First-principles data

According to WC, the (100) surface of KAuO2 (Cmcm) (6.5 Å film) (remark: doubtful: it includes the strain energy of another functional's geometry) has a surface energy of 0.26 J/m².
At the HISS level, Al$_{3}$Cu$_{3}$Pt$_{4}$ (P3m1, #156) shows a density of states within about 0.4 eV of the Fermi level of 0.245 states/eV per atom.
At the r²SCAN level, the (1 0 0) CrB-type tantalum monoboride surface (8.2 Å film) shows a work function of 4.26 eV. As measured, TaB (Cmcm) has a work function of 2.89 eV.
At the HSE level, the (100) surface of Y3CuO (Cmcm) (5.3 Å film) (remark: doubtful: it includes the strain energy of another functional's geometry) shows a surface energy of 1.18 J/m².